LAK on r²SCAN geometries gives an O atom (bonded to 1 In, 1 Ga and 1 Zn; 3.48 Å from the defect) at an O vacancy (charge 0; the missing O was bonded to 1 Ga and 2 Zn; nearest metals Ga at 1.5 Å, Zn at 1.7 Å, Zn at 2.8 Å, In at 3.1 Å and Ga at 3.6 Å) in amorphous InGaZnO4 of low density (4.75 g/cm³) (remark: such values missed their lab check; a learned potential made the glass) a C_Q(¹⁷O) of 4.04 MHz. r²SCAN with semicore states predicts that an O atom (bonded to 2 In and 1 Ga at 1.85 to 2.13 Å) in amorphous InGaZnO_x (In/Ga/Zn molar ratio 3/1/2) (defect-free, quenched sample 4) (remark: such values missed their lab check; a learned potential made the glass) has a C_Q(¹⁷O) of 4.19 MHz. r2SCAN gives an O atom (bonded to 2 In, 1 Ga and 1 Zn at 1.98 to 2.21 Å) in amorphous InGaZnO_x (In/Ga/Zn molar ratio 4/1/1) (defect-free, quenched sample 4) (remark: such values missed their lab check; a learned potential made the glass) a C_Q(¹⁷O) of -2.54 MHz and a η_Q of 0.24. HSE06 on r²SCAN geometries gives an O atom (bonded to 2 Ga and 2 Zn; 3.64 Å from the defect) at an O vacancy (charge +2; the missing O was bonded to 2 Ga and 2 Zn; nearest metals Ga at 2.2 Å, Ga at 2.4 Å, Zn at 2.5 Å, Zn at 2.7 Å and Ga at 3.0 Å) in a-GaZnO (Ga:Zn = 5:1) (remark: such values missed their lab check; a learned potential made the glass; includes a lasting rearrangement of the glass) a C_Q(¹⁷O) of 3.85 MHz.